Computed values

[r2SCAN] ZnInGaO4 (indium gallium zinc oxide) (R3m), O vacancy, ordered approximation, O position with 1 Zn + 3 In in the first coordination shell, net defect charge +2 (remark: a lower structure may have been missed; this charge state may not be the stable one): distance from the vacancy to the nearest Zn atom = 2.33 angstrom, indium–vacancy separation for the 3 closest indium atoms = 2.42 angstrom
[DD-RSH-CAM] zinc-blende GeSi, Au_i center (remark: a lower state may be missing; a less sure level; this method missed its lab check on levels): ZPL energy for hole capture by the 0 charge state = 0.68 eV
[HSE06 on r²SCAN geometries] a-In–Ga–Zn–O with cation ratio In:Ga:Zn = 1:3:6, O atom (bonded to 1 Ga and 2 Zn at 1.80 to 1.93 Å), quenched sample no. 4, free of defects (remark: such values missed their lab check; a learned potential made the glass): ¹⁷O C_Q = 5.10 MHz
[HSE06] α-quartz SiO2 (P3221), interstitial Ir, in its lowest form at each charge (remark: the supercell may bias an open shell's anisotropy; not checked against measurements): change in formation energy per unit tensile biaxial strain in the (001) plane for charge state +2 with the Fermi level at the valence band maximum = -50 meV/%, rate of change of the formation energy with uniaxial-stress tensile strain along [100], q = +2, Fermi energy at the valence band edge, lowest value over orientations = -53 meV/%, max. dE_f/dε over orientations (uniaxial stress ∥ [100], tensile ε > 0, q = +2, EF = E_VBM) = -9 meV/%
[r²SCAN+SOC + Boltzmann transport] LuPdIn (P-62m) (remark: the same calculation in r2SCAN missed its lab check): a-axis phonon-limited resistivity at 373 K = 71.4 μΩ-cm, c-axis phonon-limited resistivity at 373 K = 32.9 μΩ-cm, directionally averaged electron-phonon resistivity at 373 K = 51.4 μΩ-cm
[LDA on r²SCAN+rVV10 geometries] tetragonal BaTiO3(001) thin film (space group P4mm) with iridium (001) top and bottom electrodes shorted together, 16 cation planes thick, ending in TiO2 below and BaO above, fcc Ir strained to fit the film, abrupt single-domain model, polarized away from the top interface (remark: the same calculation in HSE06 missed its lab check; carriers spilled into the film in r2SCAN+rVV10, so barriers and fields reflect a pinned band edge, not the interface): electron barrier height for polarization directed away from the interface = -0.11 eV, conduction-band offset from the electrode Fermi level (P toward the interface) = -0.25 eV, hole SBH at the interface on the tail side of the polarization vector = 1.88 eV, Φp (P pointing toward the interface) = 2.02 eV
[transition-state theory on r²SCAN+rVV10] Cu2O(100) with bridging OH at an areal density of 5.6/nm², standing in for copper's native oxide, reaction C6H11O* + H2 → C6H12O + H* at a full inhibitor layer of 3-hexyne (bound by hexyne + H* → C6H11*; 2.8 per nm²), 1.43 nm² slab cell, gas phase at 10 Pa (remark: this method missed its lab check on layers' densities and losses; an unconfirmed saddle; with estimated vibrations): kB T² d ln k/dT for the reaction from the adsorbed state at 250 °C = 0.98 eV, log10 of the pre-exponential factor for the reaction from the adsorbed state in s⁻¹ at 250 °C = 11.8, log10 of the rate constant from the adsorbed state in s⁻¹ at 250 °C = 2.4, log10 of the reactive uptake coefficient at 250 °C = -11.3
[RPBE] interstitial F at a high-Σ asymmetric grain boundary in bcc Mo (Σ75, (3 -4 0)/(2 -11 10), 52.2°), site ranked 41 of 129 by stability with a machine-learned interatomic potential (1 = most stable), 0.67 solute atoms/nm² (remark: not checked against measurements; it moved off that site as it relaxed): segregation energy E_seg, referenced to the lowest-energy site in bulk Mo (negative means segregation is favorable) = -2.15 eV
[PBEsol] La-substituted wurtzite Al0.75Sc0.25N (8.33% cation-site substitution), (0001) thin film under +1% biaxial strain, one quasirandom Al32Sc12La4N48 supercell (remark: not checked against measurements): lattice constant a = 3.330 angstrom, cell length c = 5.017 angstrom
[r²SCAN+rVV10] GaN(0001) with every outermost Ga singly capped (OH:H2O = 3:1), after adsorptive uptake of 1.9 HCl nm⁻², periodic surface cell, 1.05 nm² in area (remark: a rebuilt layer, which a real surface needn't reach; the polar slab has an unscreened field; the starting surface has a lower form): mean Bader charge of added H bonded to 1 N = 0.38 e, mean H-N bond length for added H bonded to 1 N = 1.018 angstrom
[BEEF-vdW on rev-vdW-DF2 geometries] bare W(110) surface, ordered monolayer of the carboxylic acid C7H6O2 (R-COOH → RCOO* + ½ H2, R = phenyl), 2-molecule cell, 4.72 molecules/nm² (remark: not checked against measurements): average reaction energy per adsorbate (uncoated surface and gas as reference, negative = favourable) = -2.11 eV, surface work function prior to functionalisation = 5.05 eV
[r²SCAN+rVV10] clean Ru(0001) surface, C atom (in C2H5Ga; bonded to 3 H and C) of reacted GaEt3 (split into C2H5Ga (on Ru) and 2 × C2H5 (on Ru)), at a coverage of 0.99/nm² (remark: other products may be lower): d(C–H) = 1.09 angstrom, bonded C–C distance = 1.53 angstrom, height z (z = 0 at the top heavy atom of the adsorbate-free surface) = 4.2 angstrom